r2SCAN+rVV10 run on MgZnPbCrO6 in R3, rhombohedral (remark: doubtful) finished: CBM effective mass = 2.19 m₀
DFT-r2SCAN run on CoAu4Ni2Cu in P4mm, tetragonal (remark: doubtful) finished: bulk modulus B0 = 162 GPa
DFT-r2SCAN run on WC in P4/nmm, tetragonal finished: formation energy = 0.24 eV atom⁻¹ [measured: WC (simple hexagonal metal sublattice, P-6m2): formation enthalpy -0.21 eV/atom (298 K)]
vdW-DF-cx run on Na2ScBiSe2S2 in P2/m finished: calculated energy gap = 1.59 eV
DFT-r2SCAN run on Nb2Co3NiSi4 in P-4m2, tetragonal finished: net spin moment = 0.10 μB/atom
WC run on Nb3Si2 in P4/mbm, tetragonal, under biaxial strain of +0.8% in the (100) plane finished: DOS within ~0.2 eV of EF = 0.693 states/eV per atom
DFT-r2SCAN run on Pb2Sc2O5 in P4/mmm, tetragonal finished: formation energy = -2.49 eV atom⁻¹
DFT-HSE06 run on HfZrMoO6 in Cm, monoclinic finished: net spin moment = 0.22 μB/atom
MACE-MPA-0 (machine-learned potential) run on Co3Si in Fm-3m, cubic finished: volume = 10.8 Å³/atom
DFT-r2SCAN run on Ca2Li4Zn3Ga in P-4m2, tetragonal, lattice parameters set to Ca2Au4Zn3Ga values finished: average nearest-neighbor distance = 2.703 Å, mean distance between the Li site and its first-shell neighbors = 2.601 Å
r2SCAN+rVV10 run on Ti2NiZn5 in I4/mmm, tetragonal, under biaxial strain of +1% in the (110) plane finished: DOS within ~0.2 eV of EF = 0.641 states/eV per atom, E_strain = 1.043 meV/atom, ⟨σ∥⟩ (tension positive) = 1.196 GPa
GFN1-xTB (tight binding) run on W6S3O in Amm2, orthorhombic (remark: doubtful: it relaxed to a cell whose proportions differ from the given one's by over 8%) finished: DOS within ~0.2 eV of EF = 0.582 states/eV per atom